Simulation summary

CsCl-type LaTl (Pm-3m), neutral B interstitial, 32-atom cell by HSE06 -> density of states N(E) averaged over approximately EF ± 0.4 eV 0.589 states/eV per atom
TaZrHfSe6 (R3), nanosheet, 2 layers thick by BEEF-vdW -> work function Φ 5.22 eV
Al2MoW4 (R-3m) by HSEsol -> density of states N(E) averaged over approximately EF ± 0.4 eV 0.484 states/eV per atom, excess enthalpy over a mechanical mixture of R-3m Al2W5 and R-3m Al2Mo5 -30.57 meV/atom
BiAlSe, nanosheet by LDA -> ionization energy 4.66 eV